{"compound": "CaRuIr intermetallic", "space_group": "Imma, No. 74", "system": "(001) face", "method": "r2SCAN meta-GGA", "electron work function [eV]": 3.47}
{"compound": "C5 N1 Nb6", "space_group": "C2/m, No. 12", "system": "(10-1) face", "method": "r2SCAN meta-GGA", "electron work function [eV]": 3.47}
{"compound": "Mg2Hg intermetallic", "space_group": "P6222, No. 180", "system": "(0001) face", "method": "r2SCAN meta-GGA", "electron work function [eV]": 3.87}
{"compound": "Mo2Tc intermetallic", "space_group": "P-3m1, No. 164", "system": "(11-20) face", "method": "r²SCAN+rVV10", "electron work function [eV]": 4.75}
{"compound": "hexagonal Fe3Sn", "system": "(10-10) face", "method": "r2SCAN meta-GGA", "electron work function [eV]": 4.52}
{"compound": "tantalum beryllium boride (TaBeB)", "space_group": "C2/m, No. 12", "system": "(101) face", "method": "r2SCAN meta-GGA", "electron work function [eV]": 4.76}
{"compound": "platinum telluride (PtTe)", "space_group": "R-3m, No. 166", "system": "(0001) face", "method": "r²SCAN+rVV10", "electron work function [eV]": 4.77}
{"compound": "yttrium bismuth telluride (YBiTe)", "space_group": "P4/nmm, No. 129", "system": "(001) face", "method": "r²SCAN+rVV10", "electron work function [eV]": 5.39}
{"compound": "BaAg9 intermetallic", "space_group": "P-31m, No. 162", "system": "(11-22) face", "method": "r2SCAN meta-GGA", "electron work function [eV]": 3.59}
{"compound": "NaCu2Ga8", "space_group": "I4/mmm", "system": "(101) surface", "method": "r2SCAN meta-GGA", "electron work function [eV]": 3.74}
{"compound": "manganese monoboride (MnB)", "space_group": "Cmcm, No. 63", "system": "(130) face", "method": "r2SCAN meta-GGA", "electron work function [eV]": 4.44}
{"compound": "iron diantimonide (FeSb2)", "space_group": "Pnnm, No. 58", "system": "(110) face", "method": "r2SCAN meta-GGA", "electron work function [eV]": 4.60}